Simulation summary

Within r2SCAN, ordered GaP0.8Sb0.2 (Imm2) (remark: doubtful) is found to have an electron effective mass of 0.30 electron masses.
Within MN15-L, CdZn2Te3 (Cc) is found to have an electron effective mass of 0.11 electron masses.
Within LDA, ZnAl2Se3Te (P1) is found to have an electron effective mass of 0.20 electron masses.
Within rVV10, AuN2Te (P-1) is found to have an electron effective mass of 0.79 electron masses.
Within HISS, AuCd2InSe4 (Cm) is found to have an electron effective mass of 0.11 electron masses.
ordered Ba0.6Sr0.2Ca0.2O (Cm) was studied in r2SCAN (remark: doubtful), where its electron effective mass equals 0.58 electron masses.
Within r²SCAN+D3(BJ)-ATM, Ba6ZrSe5O3 (Fmm2) is found to have an electron effective mass of 0.50 electron masses.
Within r2SCAN, Y2SnTe4 (C2/m) (remark: doubtful) is found to have an electron effective mass of 0.30 electron masses.
Within HSE06, ordered Sn0.5Ge0.5S0.5Te0.5 (Cm) is found to have an electron effective mass of 0.17 electron masses.
Within LDA, CsHSe (P21/m) is found to have an electron effective mass of 0.32 electron masses.
Within r²SCAN+D3(BJ), Sc2AlGaN4 (R3m) is found to have an electron effective mass of 0.42 electron masses.
Within r2SCAN, ordered Sc0.2Ga0.4Al0.4N (R3m) is found to have an electron effective mass of 0.25 electron masses.
Within r2SCAN, Cd7S2Se3Te2 (R3m) is found to have an electron effective mass of 0.10 electron masses.
KAlSe2 (R-3m) was studied in r2SCAN, where its electron effective mass equals 0.37 electron masses.
ordered Cd0.25Hg0.5Zn0.25S (R3m) was studied in r²SCAN+rVV10, where its electron effective mass equals 0.08 electron masses.
scandium orthotantalate (ScTaO4) (Cmc2_1) was studied in HSE06 (remark: doubtful), where its electron effective mass equals 1.83 electron masses.
Within PBEsol, Ba2SiSe5 (Cm) is found to have an electron effective mass of 0.92 electron masses.
Sr2LuSbO6 (C2/m) was studied in MS0, where its electron effective mass equals 0.39 electron masses.
Within r²SCAN+D3(BJ), Al2TeSBr2 (P-1) (remark: doubtful) is found to have an electron effective mass of 0.47 electron masses.
Within r2SCAN, CaZn2PBr3 (Pm) is found to have an electron effective mass of 0.23 electron masses.
Within PBEsol, Cs2BrClF4 (P2/m) (remark: doubtful) is found to have an electron effective mass of 3.09 electron masses.
Within PBEsol, Cd2AsBr (I-42d) is found to have an electron effective mass of 0.06 electron masses.
TiSi3C4 (R3m) was studied in GFN1-xTB (tight binding), where its electron effective mass equals 2.20 electron masses.
LaIn2SbTe6 (Pm) was studied in r2SCAN, where its electron effective mass equals 0.29 electron masses.